{"compound": "zinc-blende GaP", "space_group": "No. 216", "system": "Cd_{Ga}-Mg_{Ga} associate, charge -1, spin 1/2, about Cs symmetry, nucleus: P with 4 Ga at 2.35 to 2.37 Å, 3.75 Å from the atom with the most spin, mean of 2 alike", "method": "HSE06 hybrid DFT", "remark": "the isotropic part lacks core polarization", "³¹P HFC Axx (principal value of smallest magnitude) [MHz]": 0.22, "median-magnitude eigenvalue of A(³¹P) [MHz]": 0.36, "³¹P principal hyperfine coupling constant (largest in magnitude) [MHz]": 28.4}